With DFT-r2SCAN, we obtain for the (001) surface of VNbO4 (space group P2/c) (5.0 Å film) a largest single-site spin moment (m_max) of 1.506 μB.
With DFT-r2SCAN, we obtain for the (001) face of orthorhombic Gd1 O3 Ti1 (space group Pnma) (5.3 Å thick film) a largest single-site spin moment (m_max) of 6.827 μB.
Calculations on SmBiO2Br2 (space group P4mm) with DFT-HSE06 yield a largest single-site spin moment (m_max) of 4.907 μB.
Calculations on Bi_Te (next to 4 Cd) in rhombohedral Cd4 Hg1 Te6 Zn1 (space group R3) (1 in every 12 substituted) with HLE16 yield a largest single-site spin moment (m_max) of 0.346 μB.
With DFT-PBEsol, we obtain for Cs substituting for Ba (12-fold site) in Ba3SrNb2O9 (space group P-3m1) (1 in 9) (remark: doubtful: this method may have relaxed the cell to another structure than the given one) a largest single-site spin moment (m_max) of 0.057 μB.
With DFT-r2SCAN, we obtain for NdBiSbO4I (space group I4/mmm) a largest single-site spin moment (m_max) of 2.676 μB.
With DFT-PBEsol, we obtain for a neutral Ga vacancy (site 1 of 2) in Ga2AlBP4 (space group P3m1) (32-atom cell) a largest single-site spin moment (m_max) of 0.323 μB.
Calculations on Ag_Ni (site 4 of 4) in trigonal Co7 Ni4 Ru1 (space group P3m1) (doped with 25% silver) with DFT-PBEsol yield a largest single-site spin moment (m_max) of 1.721 μB.
Calculations on rhombohedral Cs1 F6 Os1 (space group R-3m) with mBJ yield a largest single-site spin moment (m_max) of 2.610 μB.
Calculations on a slab model of the (100) surface of Gd1 O4 V1 (thickness ≈ 7 Å, S substituted for the outermost O) with DFT-r2SCAN yield a largest single-site spin moment (m_max) of 6.922 μB.
Calculations on the (11-20) face of rhombohedral Dy1 Li1 Se2 (space group R-3m) (4.0 Å thick film) with PBEsol+SOC yield a largest single-site spin moment (m_max) of 4.659 μB.
With HISS, we obtain for the (100) face of tetragonal Gd1 Te2 (space group P4/nmm) (11.0 Å thick film) a largest single-site spin moment (m_max) of 7.086 μB.
Calculations on tetragonal In4 Rh1 Sc5 (space group P4/mmm) with DFT-HSE06 yield a largest single-site spin moment (m_max) of 0.450 μB.
Calculations on H_i (q = 0) in trigonal At1 Co1 O6 Sr1 (space group P312) (27-atom simulation cell) with DFT-HSE06 (remark: doubtful: differences from other cells or methods may come from unequal k-meshes, smearings or other settings) yield a largest single-site spin moment (m_max) of 0.362 μB.
With Hartree-Fock, we obtain for Vac_Rh (q = 0) in layered LiRhO2 (space group R-3m) (28-atom simulation cell) (remark: doubtful: the run may have ended in a false, metastable or unconverged electronic or spin state) a largest single-site spin moment (m_max) of 0.511 μB.
Calculations on the (001) face of tetragonal Al8 Cr1 (space group I4/mmm) (3.9 Å thick film) with r²SCAN+rVV10 yield a largest single-site spin moment (m_max) of 3.787 μB.